Simulation summary

[DFT (r2SCAN)] Zr8N7 (C2/m), (110) surface, ending in half a plane of N over 2 Zr: surface energy γ = 2.22 J/m2
[r²SCAN with HSE06 band edges] tetragonal In2S3 (I4_1/amd, #141), point defect F_S, Wyckoff position 16h (0, 0.01, 0.08) (remark: further charges may be stable): charge-state transition level (1+/0) referenced to the VBM = 1.85 eV, charge-state transition level (1+/0) under the CBM = 0.02 eV